First-principles data

Task: estimate the PBEsol ΔSCF on r²SCAN geometries result for an Al atom (bonded to 5 O at 1.73 to 2.00 Å; 4.1 Å into the amorphous Al2O3 from the electrode's outer plane) in a stack of amorphous Al₂O₃ film between (111)-oriented platinum electrodes (remark: atoms' shifts narrowly missed their lab check; one small model of the interface; the shift's zero is unsure by a few tenths of an eV; the frozen core made Al's shifts 12% off in test molecules).
Answer: core-level Al 2p binding-energy shift (relative to the mean line 3 to 5.5 Å from the metal in the amorphous Al2O3) -0.65 eV, initial-state part of the Al 2p shift (relative to the mean line 3 to 5.5 Å from the metal in the amorphous Al2O3) -0.64 eV and final-state (screening) part of the Al 2p shift (relative to the mean line 3 to 5.5 Å from the metal in the amorphous Al2O3) -0.01 eV

Q: What does r²SCAN ΔSCF give for the complex formed by Al substituting for Ga and F substituting for O in indium gallium zinc oxide in P2/m, no. 10 (Ga and Zn ordered in rows, charge +1, on the O site with 1 Ga at 1.94 Å and 3 In at 2.21 to 2.23 Å, atom: Al with 4 O at 1.77 to 1.91 Å and 1 F at 2.04 Å, part of the defect) (remark: such values missed their lab check, which had only other elements)?
A: The core-level Al 2p binding-energy shift (relative to Al on Ga's site at charge 0) is 0.53 eV, the initial-state part of the Al 2p shift (relative to Al on Ga's site at charge 0) is 0.45 eV and the final-state (screening) part of the Al 2p shift (relative to Al on Ga's site at charge 0) is 0.08 eV.

Task: estimate the r²SCAN ΔSCF on HSE06 geometries result for an Al atom (bonded to 4 O at 1.75 to 1.80 Å; 3.2 Å from the defect's centre; 0.4 Å into the amorphous Al2O3 from the interface) at interstitial H (charge +1; 2.2 Å into the amorphous InGaZnO4 from the interface) in a stack of all-amorphous Al₂O₃-on-InGaZnO₄ stack (remark: atoms' shifts narrowly missed their lab check; one small model of the interface; includes a wider rearrangement of the stack; the frozen core made Al's shifts 12% off in test molecules).
Answer: core-level Al 2p binding-energy shift (relative to the mean line inside the amorphous Al2O3 without the defect) 0.31 eV

Task: estimate the HSE06 ΔSCF on r²SCAN geometries result for Al on Zr's site in HfZrO4 in Pc (polar orthorhombic phase, Hf and Zr in alternate (001) planes, charge -1, atom: Al with 6 O at 1.90 to 2.11 Å, part of the defect) (remark: such values missed their lab check, which had only other elements).
Answer: core-level Al 2p binding-energy shift (relative to Al on Hf's site at charge -1) 0.01 eV

Task: estimate the PBEsol ΔSCF on r²SCAN geometries result for the complex formed by Al substituting for Ga and interstitial H in beta-gallium sesquioxide (charge +1, on the Ga site with 6 O at 1.94 to 2.08 Å, atom: Al with 6 O at 1.87 to 1.98 Å, part of the defect) (remark: such values missed their lab check, which had only other elements).
Answer: core-level Al 2p binding-energy shift (relative to Al on Ga's site at charge 0) 0.35 eV

Q: What does HSE06 ΔSCF give for an Al atom (bonded to 5 O at 1.83 to 1.95 Å; 4.4 Å from the defect's centre; 1.0 Å into the amorphous Al2O3 from the interface) at interstitial H (charge +1; 2.2 Å into the amorphous Al2O3 from the interface) in a stack of all-amorphous ZrO₂-on-Al₂O₃ stack (remark: atoms' shifts narrowly missed their lab check; one small model of the interface; includes a wider rearrangement of the stack; the frozen core made Al's shifts 12% off in test molecules)?
A: The core-level Al 2p binding-energy shift (relative to the mean line inside the amorphous Al2O3 without the defect) is 0.42 eV.

Task: estimate the r²SCAN ΔSCF on HSE06 geometries result for an Al atom (bonded to 5 O at 1.78 to 1.95 Å; 5.3 Å into the amorphous Al2O3 from the interface) in a stack of In₀.₅Ga₀.₅As(110)–Al₂O₃ interface structure (remark: atoms' shifts narrowly missed their lab check; one small model of the interface; the alloy is an ordered stand-in; the frozen core made Al's shifts 12% off in test molecules).
Answer: core-level Al 2p binding-energy shift (relative to the mean line inside the amorphous Al2O3) 0.15 eV

Task: estimate the HSE06 ΔSCF result for an Al atom (bonded to 6 O at 1.91 to 2.01 Å; 1.0 Å into the amorphous Al2O3 from the interface) in a stack of orthorhombic HfO2(100) on amorphous Al2O3 (remark: atoms' shifts narrowly missed their lab check; one small model of the interface; the frozen core made Al's shifts 12% off in test molecules).
Answer: core-level Al 2p binding-energy shift (relative to the mean line inside the amorphous Al2O3) 0.32 eV